We ran r2SCAN+rVV10 on Ti2TaNbRu4 (P4/mmm) (remark: doubtful: it includes the strain energy of another functional's geometry) and found that its formation enthalpy is -0.55 eV atom⁻¹.

When hexagonal WMo₃S₂Te₆ (#187) is calculated with PET-MAD-S 1.6 (machine-learned potential) (remark: doubtful: it includes the strain energy of another functional's geometry), the formation enthalpy is -0.37 eV atom⁻¹.

When rhombohedral Au₄Si₃ (#166) is calculated with PBE+D3(BJ), the formation enthalpy is 0.12 eV atom⁻¹.

When monoclinic Ga₃AlPBi₃ (#8) is calculated with PET-MAD-S 1.6 (machine-learned potential), the formation enthalpy is -0.08 eV atom⁻¹.

When Y3Sc2InN6 (P2/m) is calculated with PET-OMat-S+D3(BJ) (machine-learned potential), the formation enthalpy is -1.61 eV atom⁻¹.

We ran rev-vdW-DF2 on Si8C7Ge (P3m1) and found that its formation enthalpy is -0.13 eV atom⁻¹.

We ran rev-vdW-DF2 on orthorhombic ordered TlCl₀.₅I₀.₅ (#38) and found that its formation enthalpy is -0.95 eV atom⁻¹.

We ran r²SCAN on rhombohedral Be₂Pb₂As₃P (#160) and found that its formation enthalpy is 0.00 eV atom⁻¹.

When orthorhombic AgBiF₄ (#65) is calculated with SevenNet-l3i5 (machine-learned potential), the formation enthalpy is -1.95 eV atom⁻¹.

We ran PBEsol on hexagonal Ta₅C₃ (#193) and found that its formation enthalpy is 0.04 eV atom⁻¹.

We ran r²SCAN on tetragonal Pb₂TiSnO₆ (#99) and found that its formation enthalpy is -2.08 eV atom⁻¹.

We ran PBE on hexagonal NbWS₄ (#187) (remark: doubtful: it includes the strain energy of another functional's geometry) and found that its formation enthalpy is -0.95 eV atom⁻¹.